Sn₃GeSi [No. 8] by DFT-HSE06 → computed E_LUMO − E_HOMO 0.055 eV
Pd₃S₂ [No. 155], (10-11) facet, 8.7 Å film by DFT-r2SCAN → near-Fermi-level density of states (DOS, window half-width ≈ 0.2 eV) 0.444 states/eV per atom
Au₂Ag₂Ga [No. 15] by optB88-vdW → computed energy band gap 0.0 eV
CuAl₂Se₄ [No. 121], (101) facet, 4.8 Å film by DFT-PBEsol → WF 5.9 eV
Ga₃Al₂P₂Sb₃ [No. 160], (11-20) facet, 8.3 Å film by DFT-r2SCAN → ionization energy 5.1 eV
TiMo₃S₅Se₃ [No. 8], neutral selenium-on-sulfur antisite defect (site 2 of 5), 24-atom cell, from the pure elements by HSE06+D3(BJ) (remark: doubtful: it includes the strain energy of another functional's geometry) → defect formation enthalpy ΔH_f 0.3 eV
ZrAg2In [P4mm], (110) surface, 6.8 Å film by MS-PBEl → WF 4.0 eV
Ge₄HfSnO₈ [No. 10], neutral vacant germanium site (site 2 of 2), 42-atom cell by EV93 → computed largest E_g near the Fermi energy 1.089 eV, computed E_LUMO − E_HOMO 0.053 eV
MgRh2Ni [I-4m2] by DFT-r2SCAN → a-axis lattice constant 3.745 Å, unit cell dimension c 7.637 Å, calculated density 8.955 g/cm³, mean nearest-neighbour distance 2.648 Å, smallest interatomic separation 2.648 Å
MgS [Cm] by AM05 → m_e* 0.26 m₀
Mg₄Cu₅Zn [No. 123], neutral vacant magnesium site (8-fold site), 40-atom cell, from the pure elements by PET-OMAD-S (machine-learned potential) → defect formation enthalpy ΔH_f 1.5 eV
SrRu₂SiP [No. 107], (100) facet, 4.1 Å film by BEEF-vdW (remark: doubtful: it includes the strain energy of another functional's geometry) → E_surf 1.7 J m-2
L12-ordered Fe₃Pt, zinc replacing platinum, 11.1% Zn by PBEsol+SOC → near-Fermi-level density of states (DOS, window half-width ≈ 0.4 eV) 1.212 states/eV per atom, net spin magnetisation per cell 70.77 Bohr magnetons, maximum spin magnetic moment on a single atom 2.553 Bohr magnetons, maximum absolute local orbital moment 0.082 Bohr magnetons
In3Au6Bi2Sb [Cm] by DFT-r2SCAN (remark: doubtful) → near-Fermi-level density of states (DOS, window half-width ≈ 0.4 eV) 0.350 states/eV per atom
GeSb₂Te₄ [No. 160], silicon replacing tellurium (next to 6 Sb), 1 in 28 by r²SCAN+rVV10 → ΔE_sub 1.4 eV
CaNiGe [No. 129], (100) facet, 10.3 Å film by SevenNet-0 (machine-learned potential) → E_surf 0.7 J m-2
Ti5WGe2Si2 [Cmmm], (100) surface, 7.1 Å film by DFT-PBEsol → E_surf 2.0 J m-2
VMnNi₁₄ [No. 123], neutral vanadium-on-nickel antisite defect (site 5 of 5), 32-atom cell by DFT-r2SCAN (remark: doubtful) → average outward relaxation of the first-neighbor shell around the defect 0.009 Å, largest displacement magnitude among host-lattice atoms 0.089 Å
Fe₄TeSe₃S₄ [No. 8] by DFT-r2SCAN → directional harmonic mean hole mass ⟨1/m_h*⟩⁻¹ 0.661 m₀, enthalpy of mixing ΔH_mix from the P2/m end members FeSeS and FeTeS 16.46 meV atom⁻¹
YPd₄P₂ [No. 136], neutral palladium-on-phosphorus antisite defect, 28-atom cell by optB88-vdW → near-Fermi-level density of states (DOS, window half-width ≈ 0.4 eV) 0.571 states/eV per atom
Li₆CuB₄O₁₀ [No. 1], neutral vacant oxygen site (site 9 of 10), 42-atom cell by DFT-PBEsol (remark: doubtful: the moment doesn't fit the electron count, so bands are partly filled on this k-mesh) → net spin magnetisation per cell 0.692 Bohr magnetons, maximum spin magnetic moment on a single atom 0.268 Bohr magnetons
Rh₂Co₅ [No. 166], (11-20) facet, 3.8 Å film by SevenNet-l3i5 (machine-learned potential) → E_surf 2.3 J m-2
full-Heusler YPd₂Sn, (110) facet, 7.1 Å film by r²SCAN+SOC → E_surf 1.1 J m-2
Ba₂Mg₃AlGe₄ [No. 115] by PBEsol+D3(BJ) → near-Fermi-level density of states (DOS, window half-width ≈ 0.4 eV) 0.203 states/eV per atom